Compound  Symmetry  Theory  Reflectivity (450 nm) [%]  Reflectivity (550 nm) [%]  Reflectivity (633 nm) [%]  Reflectivity (650 nm) [%]
hexagonal Zr3Al3Si2  P-62m  r2SCAN  50  54  53  52
orthorhombic Sc2Rh5Ge  Pbam  r2SCAN  57  54  52  52
Sr4IrAu  P4/mmm  r2SCAN  52  58  63  64
NbPtSe4  Cm  r2SCAN+rVV10  40  36  38  37